First-principles data

When KRuAlH<sub>6</sub> (space group No. 149) is calculated with LDA, the electron effective mass m* is 0.89 m0. We ran PET-OMat-S (machine-learned potential) on Fe7Co2 (space group P-3m1) and found that its incompressibility is 172 GPa. When CoFe<sub>6</sub> (space group No. 166) is calculated with r2SCAN, the volume is 9.9 A^3/atom. When C<sub>6</sub>H<sub>9</sub>GaF<sub>3</sub>NO (space group No. 14) is calculated with RS-DDH, the calculated band gap E<sub>g</sub> is 6.50 eV. When Cu<sub>3</sub>BiO<sub>6</sub> (space group No. 65) is calculated with SevenNet-l3i5 (machine-learned potential), the volume is 11.5 A^3/atom. When C40 TaSi2 (space group P6422) (+2% uniaxial strain along [11-20]) is calculated with HSEsol, the calculated band gap E<sub>g</sub> is 0.00 eV. Experiment gives unstrained TaSi2 (P6222) a band gap of 0 eV (a metal, no gap). We ran PBEsol on Na<sub>2</sub>HgMnCl<sub>6</sub> (space group No. 146) (spins alternating (10-11) planes) and found that its volume is 23.5 A^3/atom. When PdCoNi<sub>2</sub>Si<sub>8</sub> (space group No. 166) (at 6 GPa) is calculated with MACE-MPA-0 (machine-learned potential), the volume is 13.6 A^3/atom.